Calculated properties

formula; system; method; remark; Arrhenius activation energy E_a,des for desorption of the intact molecule, T = 250 °C [eV]; log10 of the rate constant for non-dissociative desorption in s⁻¹ at 150 °C; log10 of the rate constant for non-dissociative desorption in s⁻¹ at 250 °C
amorphous SiO2 film surface with an areal OH density of 4.1/nm²; "tetrakis(ethylmethylamido)hafnium adsorbed on a full inhibitor layer of butylphosphonic acid (bound by BuPO3H2 + OH* → PC4H10O3* + H2O; 3.4 per nm²), less one molecule per cell,, 1.45 nm² supercell"; transition-state theory on rev-vdW-DF2//r2SCAN+rVV10; "not checked against measurements; one patch of a glass that a learned potential made; the slab has a lower form; with estimated vibrations"; 1.28; 9.6; 12.5